Computed values

IrInS (space group Pmn21)
functional: SOGGA
vt (polycrystal): 2.637 km/s
elastic Debye temperature θD: 335.1 K

SrMg3SnN4 (space group Cm), +2.25% biaxial strain in the (001) plane
functional: DD-r²SCANH
calculated smallest direct gap: 2.619 eV

BiTaK₂O₆ (space group #225)
functional: r2SCAN
remark: doubtful
direction-averaged hole mass mh (harmonic mean): 1.425 m_e

Ga₂In₄P₃As₃ (space group #156)
functional: LDA
mean atomic volume: 24.5 Å³ per atom

MgScPt (space group Cmcm), -4.5% biaxial strain in the (001) plane, other dimensions held
functional: HSE06
remark: without LO-TO splitting
highest optical phonon frequency at Γ: 408 1/cm

GaNi₂Co (space group #123), [001] axis strained uniaxially by -1%
functional: rVV10
mean atomic volume: 11.7 Å³ per atom

Ga3AlPAs3 (space group R3m)
functional: r2SCAN
remark: without LO-TO splitting
highest optical phonon frequency at Γ: 384 1/cm

NbTiN (space group #129)
functional: r2SCAN
remark: without LO-TO splitting
highest optical phonon frequency at Γ: 595 1/cm